## clean Si(001)-(2×1) surface with rebonded SB step edges, reaction AsH2C(CH3)3(g) → AsHC(CH3)3* + H* (dissociative adsorption) at two neighbouring rebonded atoms at a step's foot (bare Si and bare Si), 4.73 nm² surface cell
HSE06-D3(BJ)//r²SCAN+rVV10 results
remark: r2SCAN+rVV10 missed its lab check on barriers; the steps were kept buckled, though a level form with spins is lower in some methods
saddle-point energy relative to the separated reactants: -1.63 eV

## bare Cu(111), reaction [C2F3O2]* + HfCl4 → Cl* + [C2F3O2]HfCl3* at a full inhibitor layer of CF3COOH (bound by CF3COOH → C2O2F3* + ½ H2; 6.1 per nm²), 1.48 nm² cell
r²SCAN+rVV10 results
remark: not checked against measurements; the top may be a constrained point on the way into the layer
E_TS − E(separated reactants): 1.17 eV

## bare C54-phase TiSi₂(001), reaction Ru(tmm)(CO)3 → Ru(CO)3* + tmm* (Ru(tmm)(CO)3 = tricarbonyl(trimethylenemethane)ruthenium) at a full inhibitor layer of pyridine (bound by pyridine → C5H4N* + H*; 3.8 per nm²), less one molecule per cell,, 1.57 nm² supercell
r²SCAN+rVV10 results
remark: not checked against measurements; from a constrained structure, not a true saddle; the inhibitors move aside, over an unknown barrier; the slab has a lower form; the true top may be higher
E_TS − E(separated reactants): 1.31 eV
activation energy E_a referenced to the adsorbed state: 1.97 eV
ΔE_TS, inhibited minus uninhibited surface, each at its best site: 4.03 eV

## methyl-terminated OSG (SiCOH) with Me/Si ≈ 0.33 (Si₃₀C₁₀O₅₅H₃₀ cell), reaction Si-CH3 + H2O → Si-OH + CH4 of one molecule with one Si-CH3 bond, at one 1.83 Å bond picked as typical, with the attacked Si bonded to O at 1.61, O at 1.62, O at 1.64 and C at 1.83 Å, and the leaving C to 3 H and 1 Si at angles of 110°, 111° and 112° to the bond
rev-vdW-DF2 on r²SCAN+rVV10 geometries results
remark: barely checked against measurements; the glass is a bond-switching model; probably about 0.2 eV too low, to judge by coupled cluster on molecules
transition-state energy relative to the gas-phase molecule and pristine glass: 1.73 eV
activation energy relative to the molecule's lowest-energy state next to the bond: 1.99 eV

## OH-terminated amorphous Al₂O₃ (7.2 OH nm⁻²), reaction O-[C2H5]* + MoO2Cl2 → O-MoOCl2(O[C2H5])* at a full inhibitor layer of iodoethane (bound by EtI + H* → C2H5* + HI; 4.5 per nm²), less one molecule per cell,, 1.11 nm² supercell
ωB97M-V//r²SCAN+rVV10 results
remark: not checked against measurements; one patch of a glass that a learned potential made; the slab has a lower form
E_TS − E(separated reactants): 1.60 eV
activation energy E_a referenced to the adsorbed state: 2.83 eV
reaction energy from the separated reactants to the adsorbed products: -0.71 eV

## bare TiN(100), reaction [C6H6N]* + TiCl4 → Cl* + [C6H6N]TiCl3 at a full inhibitor layer of aniline (bound by aniline → C6H6N* + ½ H2; 4.5 per nm²), 1.78 nm² cell
r²SCAN+rVV10 results
remark: not checked against measurements; from a constrained structure, not a true saddle; the true top may be higher
E_TS − E(separated reactants): 1.87 eV

## clean surface of amorphous HfO₂, ligand transfer O* + TiF4 → O-TiF3* + F*, which hands F to a top Hf atom (originally bonded to 5 O), 1.19 nm² surface cell
RPBE//r²SCAN+rVV10 results
remark: not checked against measurements; a higher saddle may lie on the way; one patch of a glass that a learned potential made
transition-state energy vs. reactants at infinite separation: -0.73 eV
E_a,rev: 0.21 eV

## hydrogenated amorphous silicon carbide (SiC:H) with 42% H (modelled as Si40C44H60), reaction Si-CH3 + HCl → Si-Cl + CH4 of one molecule with one Si-CH3 bond, at one 1.89 Å bond picked for a low product, with the attacked Si bonded to 4 C, and the leaving C to 3 H and 1 Si at angles of 104°, 109° and 122° to the bond
r²SCAN on r²SCAN+rVV10 geometries results
remark: barely checked against measurements; the glass is a bond-switching model; probably about 0.2 eV too low, to judge by coupled cluster on molecules; the highest of 2 saddles
transition-state energy relative to the gas-phase molecule and pristine glass: 1.60 eV
activation energy relative to the molecule's lowest-energy state next to the bond: 1.66 eV

## Mo(110) (clean surface), reaction ZnEt2 → C4H9Zn* + H* (by C-H scission; ZnEt2 = diethylzinc) at a full inhibitor layer of aniline (bound by aniline → C6H6N* + ½ H2; 2.6 per nm²), 1.54 nm² supercell
optB88-vdW//r²SCAN+rVV10 results
remark: not checked against measurements; the inhibitors move aside, over an unknown barrier
E_TS − E(separated reactants): 1.68 eV
ΔE_TS, inhibited minus uninhibited surface, each at its best site: 3.08 eV
reaction energy from the separated reactants to the adsorbed products: 1.23 eV

## OH-terminated amorphous SiO₂ (4.1 OH nm⁻²), reaction O-H* + Mo(NtBu)2(NMe2)2 → O-Mo(NtBu)2(NMe2)* + HNMe2 (Mo(NtBu)2(NMe2)2 = bis(tert-butylimido)bis(dimethylamido)molybdenum) at a full inhibitor layer of (dimethylamino)trimethylsilane (bound by SiMe3(NMe2) + H* → SiC3H9* + C2H7N; 2.8 per nm²), less one molecule per cell,, 1.45 nm² supercell
r²SCAN+rVV10 results
remark: not checked against measurements; one patch of a glass that a learned potential made; the slab has a lower form
E_TS − E(separated reactants): -0.64 eV
activation energy E_a referenced to the adsorbed state: 0.11 eV
reaction energy from the separated reactants to the adsorbed products: -1.30 eV
reaction energy from the separated reactants to the separated products: -0.74 eV

## OH-terminated amorphous Ta₂O₅ (4.7 OH nm⁻²), reaction O-H* + MoO2Cl2 → O-MoO2Cl* + HCl at a full inhibitor layer of bis(dimethylamino)dimethylsilane (bound by SiMe2(NMe2)2 + H* → SiC4H12N* + C2H7N; 3.1 per nm²), less one molecule per cell,, 1.27 nm² supercell
optB88-vdW//r²SCAN+rVV10 results
remark: not checked against measurements; one patch of a glass that a learned potential made; the slab has a lower form
E_TS − E(separated reactants): -0.15 eV
activation energy E_a referenced to the adsorbed state: 0.42 eV
ΔE_TS, inhibited minus uninhibited surface, each at its best site: 1.10 eV
reaction energy from the separated reactants to the adsorbed products: -0.64 eV
reaction energy from the separated reactants to the separated products: -0.33 eV

## amorphous Si₃N₄ with surface densities of 4.3 NH₂ and 4.3 NH per nm², reaction [C6H5S]* + Mo(CO)6 → [C6H5S]Mo(CO)5* + CO at a full inhibitor layer of benzenethiol (bound by PhSH + NH2* → C6H5S* + NH3; 3.4 per nm²), less one molecule per cell,, 1.16 nm² supercell
ωB97M-V//r²SCAN+rVV10 results
remark: not checked against measurements; from a constrained structure, not a true saddle; its edge-sharing tetrahedra may be unusually reactive; one patch of a glass that a learned potential made; the slab has a lower form
E_TS − E(separated reactants): 1.74 eV
activation energy E_a referenced to the adsorbed state: 2.26 eV

## borosilicate glass with a 4:15 molar ratio of boron to silicon (model composition Si₃₀B₈O₇₂), reaction B-O + NH3 → B-NH2 + H-O of one molecule with one B-O bond, one representative 1.36 Å B–O bond in a 143° B–O–Si linkage, with 3 O ligands on the attacked B and 1 B and 1 Si on the leaving O
r²SCAN+rVV10 results
remark: barely checked against measurements; the glass is a bond-switching model; probably about 0.2 eV too low, to judge by coupled cluster on molecules
transition-state energy relative to the gas-phase molecule and pristine glass: 0.72 eV
activation energy relative to the molecule's lowest-energy state next to the bond: 1.56 eV

## disordered RuO₂ on Ru(0001) with an OH density of 3.8 nm⁻² (ruthenium native-oxide model), reaction MoCl5 → MoCl4* + Cl* at a full inhibitor layer of acetic acid (bound by AcOH + OH* → C2H3O2* + H2O; 3.8 per nm²), less one molecule per cell,, 1.57 nm² supercell
rev-vdW-DF2//r²SCAN+rVV10 results
remark: not checked against measurements; its electronic state is in doubt; one patch of a glass that a learned potential made; the reference layer relaxed to a lower form
E_TS − E(separated reactants): -1.24 eV
activation energy E_a referenced to the adsorbed state: 0.37 eV
ΔE_TS, inhibited minus uninhibited surface, each at its best site: 0.51 eV
reaction energy from the separated reactants to the adsorbed products: -1.56 eV

## amorphous H₁₂Si₁₀₈ (a-Si:H, 10 at.% H), reaction Si-Si + H2 → Si-H + H-Si of one molecule with one Si-Si bond, at one 2.43 Å bond picked for a low product, with the attacked Si bonded to 4 Si, and the leaving Si to 4 Si at angles of 62°, 91° and 119° to the bond
rev-vdW-DF2 on r²SCAN+rVV10 geometries results
remark: barely checked against measurements; a learned potential made the glass; some cells of the glass have a lower form; probably about 0.2 eV too low, to judge by coupled cluster on molecules; the highest of 2 saddles; a higher saddle may lie on the way
transition-state energy relative to the gas-phase molecule and pristine glass: 1.28 eV

## W(110) (clean surface), reaction MoO2(acac)2 → C10H13MoO6* + H* (by C-H scission; MoO2(acac)2 = bis(acetylacetonato)dioxomolybdenum), 1.48 nm² supercell
RPBE//r²SCAN+rVV10 results
remark: r2SCAN+rVV10 missed its lab check on barriers; other bonds change too
E_TS − E(separated reactants): -2.04 eV
largest on-path barrier, referenced to a local minimum along the path: 0.31 eV

## porous organosilicate glass (SiCOH) with two methyl groups to three Si (modelled as Si27C18O45H54), reaction Si-CH3 + HF → Si-F + CH4 of one molecule with one Si-CH3 bond, mean over 3 typical bonds
PBE0-D3(BJ) on r²SCAN+rVV10 geometries results
remark: barely checked against measurements; the glass is a bond-switching model; probably about 0.2 eV too low, to judge by coupled cluster on molecules
transition-state energy relative to the gas-phase molecule and pristine glass: 1.60 eV
activation energy relative to the molecule's lowest-energy state next to the bond: 1.93 eV

## bare Ru(0001), reaction Hf(NMe2)4 → C8H23HfN4* + H* (by C-H scission; Hf(NMe2)4 = tetrakis(dimethylamido)hafnium) at a full inhibitor layer of benzenethiol (bound by PhSH → C6H5* + S* + ½ H2; 1.9 per nm²), less one molecule per cell,, 1.57 nm² cell
r²SCAN+rVV10 results
remark: not checked against measurements
E_TS − E(separated reactants): -1.30 eV
activation energy E_a referenced to the adsorbed state: 0.50 eV
ΔE_TS, inhibited minus uninhibited surface, each at its best site: 2.28 eV
reaction energy from the separated reactants to the adsorbed products: -2.28 eV

## amorphous Si₅₂N₅₆H₁₆ (a model of Si-rich SiN:H at 13 at.% H concentration), reaction Si-N + HF → Si-F + H-N of one molecule with one Si-N bond, one site selected for a low TS, d(Si–N) = 1.75 Å, neighbors: 3 N + 1 Si (attacked Si), 3 Si (leaving N), ∠Si–N–Si = 113°, 116° from this bond
rev-vdW-DF2 on r²SCAN+rVV10 geometries results
remark: barely checked against measurements; the glass is a bond-switching model; probably about 0.2 eV too low, to judge by coupled cluster on molecules; the attacked bond doesn't fully break
transition-state energy relative to the gas-phase molecule and pristine glass: -0.33 eV
activation energy relative to the molecule's lowest-energy state next to the bond: 0.41 eV

## hydrogenated amorphous silicon carbon nitride (SiCN:H) with 39 at.% H (model composition Si₃₆N₂₂C₂₈H₅₄), reaction Si-CH3 + CH3OH → Si-OCH3 + CH4 of one molecule with one Si-CH3 bond, single typical site: bond length 1.86 Å, Si under attack with 3 N and 1 C neighbors, departing C with 3 H and 1 Si neighbors and angles to the bond of 109°, 112° and 113°
PBE0-D3(BJ) on r²SCAN+rVV10 geometries results
remark: barely checked against measurements; the glass is a bond-switching model; probably about 0.2 eV too low, to judge by coupled cluster on molecules
transition-state energy relative to the gas-phase molecule and pristine glass: 1.86 eV
activation energy relative to the molecule's lowest-energy state next to the bond: 2.43 eV

## OH-terminated amorphous TiO₂ (4.1 OH nm⁻²), reaction Ru(tmm)(CO)3 → Ru(tmm)(CO)2* + CO (Ru(tmm)(CO)3 = tricarbonyl(trimethylenemethane)ruthenium) at a full inhibitor layer of trimethoxy(propyl)silane (bound by Si(nPr)(OMe)3 + H* → SiC5H13O2* + CH4O; 2.0 per nm²), less one molecule per cell,, 1.46 nm² supercell
rev-vdW-DF2//r²SCAN+rVV10 results
remark: not checked against measurements; an unconfirmed saddle; one patch of a glass that a learned potential made
E_TS − E(separated reactants): 1.37 eV
activation energy E_a referenced to the adsorbed state: 2.04 eV
ΔE_TS, inhibited minus uninhibited surface, each at its best site: 0.31 eV

## m-ZrO₂(-111) hydroxylated with 4.5 bridging OH nm⁻², reaction O-H* + MoOF4 → O-MoOF3* + HF, 1.33 nm² supercell
rev-vdW-DF2//r²SCAN+rVV10 results
remark: r2SCAN+rVV10 missed its lab check on barriers; a lower path may exist
E_TS − E(separated reactants): -1.80 eV

## a-SiO₂ (1 OH per 6 Si, Si₃₆O₇₅H₆ supercell), reaction Si-O + H2O → Si-OH + H-O of one molecule with one Si-O bond, one bond chosen as representative, 1.62 Å long, coordination 4 O at the attacked Si and 2 Si at the leaving O, angle at that O 142°
rev-vdW-DF2 on r²SCAN+rVV10 geometries results
remark: barely checked against measurements; the glass is a bond-switching model; probably about 0.2 eV too low, to judge by coupled cluster on molecules
transition-state energy relative to the gas-phase molecule and pristine glass: 1.13 eV
activation energy relative to the molecule's lowest-energy state next to the bond: 1.81 eV

## amorphous MgSiO3, reaction Si-O + H2O → Si-OH + H-O of one molecule with one Si-O bond, mean over 3 typical bonds
rev-vdW-DF2 on r²SCAN+rVV10 geometries results
remark: barely checked against measurements; a learned potential made the glass; probably about 0.2 eV too low, to judge by coupled cluster on molecules; the search is unsure in glasses with a metal; at some sites the attacked bond doesn't fully break
transition-state energy relative to the gas-phase molecule and pristine glass: 1.38 eV